Simulation summary

trigonal lithium aluminum disulfide (space group P3m1, No. 156), neutral aluminum vacancy, 36-atom cell by PBEsol -> total spin moment per cell 1 μ_B, maximum spin magnetic moment on a single atom 0.273 μ_B
wurtzite silicon carbide, nitrogen dopant on a carbon site, 1 in 24 by TPSS (remark: doubtful) -> total spin moment per cell 0.223 μ_B, maximum spin magnetic moment on a single atom 0.002 μ_B
tetragonal Y<sub>2</sub>GaInN<sub>4</sub> (space group P-42m, No. 111), neutral indium vacancy, 32-atom cell by PBE -> total spin moment per cell 3 μ_B, maximum spin magnetic moment on a single atom 0.374 μ_B
B3 aluminum arsenide, silicon dopant on an aluminum site, 1 in 16 by r2SCAN (remark: doubtful: the moment doesn't fit the electron count, so bands are partly filled on this k-mesh) -> total spin moment per cell 0.636 μ_B, maximum spin magnetic moment on a single atom 0.054 μ_B
orthorhombic ordered Ge<sub>0.5</sub>Si<sub>0.5</sub>O<sub>2</sub> (space group Cmmm, No. 65), nitrogen dopant on an oxygen site (next to 1 Ge and 2 Si), under +2% of biaxial strain in the (001) plane ({001} on the underlying tetragonal axes), 25% N by AM05 -> total spin moment per cell 0.994 μ_B, maximum spin magnetic moment on a single atom 0.809 μ_B
wurtzite AlN (space group P63mc), neutral H interstitial, 36-atom cell by mBJ -> total spin moment per cell 1 μ_B, maximum spin magnetic moment on a single atom 0.376 μ_B
monoclinic Zn<sub>3</sub>Hg<sub>2</sub>MgS<sub>6</sub> (space group Cm, No. 8), copper dopant on a zinc site (site 3 of 3), 1 in 6 by PBEsol (remark: doubtful) -> total spin moment per cell 0.105 μ_B, maximum spin magnetic moment on a single atom 0.034 μ_B
trigonal Zn<sub>2</sub>Hg<sub>3</sub>MgO<sub>6</sub> (space group P3m1, No. 156), manganese dopant on a zinc site (site 2 of 2), 1 in 6 by rVV10 (remark: doubtful: the moment doesn't fit the electron count, so bands are partly filled on this k-mesh) -> total spin moment per cell 4 μ_B, maximum spin magnetic moment on a single atom 2.786 μ_B